DFT results

vdW-DF2 gives Mg2SbI (R3m) a stiffness matrix element C11 of 37.30 GPa, a stiffness matrix element C12 of 21.34 GPa, a stiffness matrix element C13 of 7.99 GPa, a stiffness matrix element C33 of 24.21 GPa and a stiffness matrix element C44 of -1.43 GPa.